DFT results

rutile stannic oxide
functional: r2SCANh
remark: the highest polar mode's
TO phonon frequency at Γ: 610 cm⁻¹

tetragonal sodium thiophosphate
functional: revPBE+D3
remark: the highest polar mode's
TO phonon frequency at Γ: 554 cm⁻¹

zincblende cuprous bromide
functional: rVV10
TO phonon frequency at Γ: 122 cm⁻¹
expt.: zone-centre TO phonon 128 cm⁻¹ (zincblende, k = 0)

1T-platinum(IV) sulfide
functional: PBE0
remark: it relaxed far from the starting structure; the highest polar mode's
TO phonon frequency at Γ: 348 cm⁻¹

double perovskite cesium sodium iron chloride
functional: DFT (LDA)
remark: the highest polar mode's
TO phonon frequency at Γ: 261 cm⁻¹

CdO (cadmium(II) oxide) [Fm-3m, No. 225]
functional: PET-OMAD, harmonic, on a structure that the potential relaxed and DFT didn't
TO phonon frequency at Γ: 264 cm⁻¹
expt.: zone-centre TO phonon 32.5 meV

zinc-blende CuCl [F-43m]
functional: DFT-PBEsol
TO phonon frequency at Γ: 168 cm⁻¹
expt.: zone-centre TO phonon 155 cm⁻¹ (zincblende, infrared lattice spectra)

rocksalt niobium(IV) carbide [Fm-3m, No. 225]
functional: DFT (r2SCAN)
TO phonon frequency at Γ: 511 cm⁻¹
expt.: zone-centre TO phonon 17 THz (zone-centre optical mode, TO and LO not distinguished)

rocksalt sodium fluoride [Fm-3m, No. 225]
functional: PBE+D3
TO phonon frequency at Γ: 250 cm⁻¹
expt.: zone-centre TO phonon 249 cm⁻¹ (NaCl type, infrared absorption)

rocksalt titanium mononitride [Fm-3m, No. 225]
functional: optB86b-vdW
TO phonon frequency at Γ: 528 cm⁻¹

wurtzite InN [P63mc]
functional: HSE06+D3
remark: the highest polar mode's
TO phonon frequency at Γ: 494 cm⁻¹
expt.: zone-centre TO phonon 59.3 meV (wurtzite)

diamond-cubic germanium
functional: revPBE+D3
TO phonon frequency at Γ: 292 cm⁻¹
wavenumber of the LO mode at the zone centre: 292 cm⁻¹
expt.: zone-centre TO phonon 301 cm⁻¹ (300 K), zone-centre LO phonon 303 cm⁻¹ (298 K)

B2 thallous bromide
functional: SCAN
TO phonon frequency at Γ: 32.8 cm⁻¹
expt.: zone-centre TO phonon 43 cm⁻¹ (table mostly at 300 K)

rocksalt ytterbium monosulfide
functional: r2SCAN-L
TO phonon frequency at Γ: 222 cm⁻¹
expt.: zone-centre TO phonon 203 cm⁻¹ (77 K, IR)

galena (lead sulphide) [Fm-3m, No. 225]
functional: revPBE
remark: negative for an imaginary frequency, though too near zero to be told from a real one
TO phonon frequency at Γ: -1.34 cm⁻¹
expt.: zone-centre TO phonon 67 cm⁻¹ (NaCl type, 77 K)

rocksalt potassium iodide
functional: r2SCAN+D3
TO phonon frequency at Γ: 108 cm⁻¹
expt.: zone-centre TO phonon 101 cm⁻¹ (rock-salt, single crystal, from assignment of second-order Raman spectra)

Cs2AgBiBr6 [Fm-3m]
functional: HSE06+D3
remark: the highest polar mode's
TO phonon frequency at Γ: 149 cm⁻¹

ErPO4 [I41/amd]
functional: PBE0
remark: the highest polar mode's
TO phonon frequency at Γ: 1079 cm⁻¹

BN [F-43m]
functional: PET-OMAD, harmonic, on a structure that the potential relaxed and DFT didn't
TO phonon frequency at Γ: 1030 cm⁻¹
expt.: zone-centre TO phonon 1054 cm⁻¹ (zincblende)

cubic boron phosphide
functional: r2SCAN+D3
TO phonon frequency at Γ: 829 cm⁻¹
expt.: zone-centre TO phonon 101.7 meV (zincblende, 300 K)

rocksalt potassium fluoride
functional: r2SCANh
TO phonon frequency at Γ: 195 cm⁻¹
expt.: zone-centre TO phonon 190 cm⁻¹ (cubic)

rocksalt europium monosulfide [Fm-3m, No. 225]
functional: PBE0
TO phonon frequency at Γ: 169 cm⁻¹
expt.: zone-centre TO phonon 178.4 cm⁻¹ (cubic, IR measurement)

cubic cobalt monoxide [Fm-3m, No. 225]
functional: PBE+D3
remark: D3 may have made this false; the mean of the levels into which its lower symmetry splits it
TO phonon frequency at Γ: 306 cm⁻¹
expt.: zone-centre TO phonon 347 cm⁻¹ (rock-salt, neutron scattering)

K4Nb6O17 (tetrapotassium hexaniobate) [Pna2_1, No. 33]
functional: revPBE+D3
remark: the highest polar mode's
TO phonon frequency at Γ: 901 cm⁻¹